Simulation summary

cubic zinc oxide (ZnO) (space group F-43m, cubic) by DFT (r2SCAN) (remark: doubtful: it includes the strain energy of another functional's geometry) => ΔE relative to P42/mnm -24.32 meV atom⁻¹
trigonal nickel(II) bromide (NiBr2) (space group P-3m1, trigonal), initial space group C2/m by LDA (VWN) (remark: doubtful: it includes the strain energy of another functional's geometry) => ΔE relative to P42/mnm 0.550 meV atom⁻¹